fluorinated wurtzite ZnO(101̄0) (F coverage 11.9 nm⁻²), C atom (in C5HF6O2; bonded to 3 F and C; one of 2 alike) of reacted hexafluoroacetylacetone (enol) (split into C5HF6O2 (on Zn) and H (on O)), areal coverage of 0.75 per square nanometer by r²SCAN ΔSCF on r²SCAN+rVV10 geometries (remark: its lab check passed, but had no case like this; the surface is metastable, as it has a lower form; other products may be lower) -> core-level C 1s binding energy (from the vacuum level of the adsorbate-free surface, calibrated to one measured line) 298.34 eV
adsorbate-free Ta(110), C atom (bonded to 3 H and C) of intact adsorbed EtOH, areal coverage of 0.81 per square nanometer by PBEsol ΔSCF on r²SCAN+rVV10 geometries (remark: at best metastable, as a reacted form is lower) -> core-level C 1s binding energy (from the Fermi level, calibrated to one measured line) 285.47 eV
bare Ge(100) slab with p(2×2) dimer buckling, C atom (bonded to H and 2 C; one of 4 alike) of intact adsorbed benzotriazole, areal coverage of 0.78 per square nanometer by r²SCAN ΔSCF on r²SCAN+rVV10 geometries (remark: its lab check passed, but had no case like this; less sure, as electrons probably drifted into a level that the hole pulls down) -> core-level C 1s binding energy (from the vacuum level of the adsorbate-free surface, calibrated to one measured line) 290.45 eV
bare β-Ga2O3(010), C atom (bonded to 2 H, O and C) of intact adsorbed EtOH, coverage 0.73 per nm² by PBEsol ΔSCF on r²SCAN+rVV10 geometries (remark: its lab check passed, but had no case like this; the surface is metastable, as it has a lower form) -> core-level C 1s binding energy (from the vacuum level of the adsorbate-free surface, calibrated to one measured line) 292.57 eV